Computed values

HSE06 gives the (001) surface of ZrO2 [C2/m] (13.0 Å film) a mean distance to the nearest neighbour of 1.999 Å, a distance between the film's outermost nuclei of 11.97 Å and a shortest distance between two atoms of 1.949 Å.
HSE06+D3 predicts that a sheet of ZrSn2S6 [P-31m] (thickness 1 layer) has a mean distance to the nearest neighbour of 2.561 Å, a height between the outermost atoms of 2.906 Å and a lattice constant a of 6.350 Å.
r²SCAN gives the (110) TaNbNi surface [Fmmm] (thickness t = 4.2 Å) a mean distance to the nearest neighbour of 2.509 Å, a distance between the film's outermost nuclei of 2.892 Å and a shortest distance between two atoms of 2.458 Å.
HSE06 gives the (010) ordered LiBr0.5I0.5 surface [Cm] (thickness t = 10.8 Å) a mean distance to the nearest neighbour of 2.540 Å, a distance between the film's outermost nuclei of 9.118 Å and a shortest distance between two atoms of 2.420 Å.
r²SCAN gives the (11-20) CuGaSn surface [R-3m] (thickness t = 10.7 Å) a mean distance to the nearest neighbour of 2.534 Å, a distance between the film's outermost nuclei of 9.002 Å and a shortest distance between two atoms of 2.478 Å.
HSE06 predicts that the (010) SrFeO2Cl surface [C2/m] (thickness t = 7.8 Å) (remark: not the ground state) has a mean distance to the nearest neighbour of 2.204 Å, a distance between the film's outermost nuclei of 6.273 Å and a shortest distance between two atoms of 1.860 Å.
GGA-PBEsol predicts that the (100) surface plane of Pr2O2Te (praseodymium oxytelluride) [I4/mmm] (thickness t = 4.0 Å) has a mean distance to the nearest neighbour of 2.376 Å, a distance between the film's outermost nuclei of 3.697 Å and a shortest distance between two atoms of 2.180 Å.
r²SCAN gives the (11-20) ordered Ga0.8Al0.2P surface [R3m] (thickness t = 7.7 Å) a mean distance to the nearest neighbour of 2.330 Å, a distance between the film's outermost nuclei of 6.200 Å and a shortest distance between two atoms of 2.315 Å.
r²SCAN predicts that the (10-10) AgCuAl3 surface [P-3m1] (thickness t = 11.0 Å) has a mean distance to the nearest neighbour of 2.501 Å, a distance between the film's outermost nuclei of 9.805 Å and a shortest distance between two atoms of 2.436 Å.
HSE06 gives the (110) surface plane of PbHfO3 (lead hafnate) [C2/m] (thickness t = 11.2 Å) a mean distance to the nearest neighbour of 2.078 Å, a distance between the film's outermost nuclei of 10.23 Å and a shortest distance between two atoms of 1.953 Å.
r²SCAN gives the (110) V3Mn surface [Fm-3m] (thickness t = 6.1 Å) a mean distance to the nearest neighbour of 2.463 Å, a distance between the film's outermost nuclei of 4.267 Å and a shortest distance between two atoms of 2.399 Å.
GGA-PBEsol predicts that the (100) Au8InSn2 surface [C2/m] (thickness t = 22.1 Å) has a mean distance to the nearest neighbour of 2.860 Å, a distance between the film's outermost nuclei of 20.95 Å and a shortest distance between two atoms of 2.822 Å.